First-principles data

Within r2SCAN, Zr2CN (#129) is found to have a bulk modulus of 245 GPa.

Zr6RuSn2 (P-62m) was studied in r2SCAN, where its bulk modulus equals 115 GPa.

CuLi2Cs3Te3 (#2) was studied in r2SCAN+rVV10, where its bulk modulus equals 20 GPa.

SnS (P213) was studied in r2SCAN+rVV10, where its bulk modulus equals 27 GPa. When SnS (gamma) is measured, the bulk modulus is 86 GPa.

Within r2SCAN+U, brownmillerite-type Fe2Sr2O5 (#46) is found to have a bulk modulus of 128 GPa.

Ti4MgC3N2 (#12) was studied in r2SCAN, where its bulk modulus equals 243 GPa.

AlRu2FeSc2 (#63) was studied in r2SCAN, where its bulk modulus equals 146 GPa.

Within r2SCAN+rVV10, CuAgSrGeS4 (#82) is found to have a bulk modulus of 60 GPa.